α-cristobalite SiO2(101) with 4.9 single silanols per nm², reaction O-H* + Si3H8 → O-SiH2(SiH3)* + SiH4 (first ligand exchange), 1.63 nm² cell by HSE06-D3(BJ)//r2SCAN+rVV10 with a CCSD(T) cluster correction (remark: not checked against measurements) => energy of adsorption of the unreacted species (exothermic taken as negative) -0.57 eV, energy of the separated products relative to the separated reactants -1.18 eV, energy of reaction with all products still adsorbed, relative to the isolated reactants -1.44 eV, desorption energy of the gas-phase product 0.26 eV
amorphous phase of ZrSiO₄, reaction Si-O + NH3 → Si-NH2 + H-O of one molecule with one Si-O bond, at one 1.67 Å bond picked for a low transition state, with the attacked Si bonded to 4 O, and the leaving O to 1 Si and 2 Zr at angles of 98° and 105° to the bond, before the molecule comes by r2SCAN+rVV10 (remark: a learned potential made the glass) => partial charge of the attacked silicon from Bader analysis 3.22 e, Bader charge of the leaving oxygen -1.48 e